## solid Ga2(C7H8NO)2(Me)4 (C7H8NO has SMILES CC([O-])c1ccccn1), molecular crystal, space group P2/c, 2 formula units per primitive cell
rev-vdW-DF2 results
d_avg(Ga–N): 2.284 Å
d_avg(Ga–O): 2.049 Å
d_avg(Ga–C): 1.990 Å
shortest nonbonded H...H distance between molecules: 2.17 Å
shortest nonbonded C...C distance between molecules: 3.34 Å
smallest intermolecular C–H separation: 2.86 Å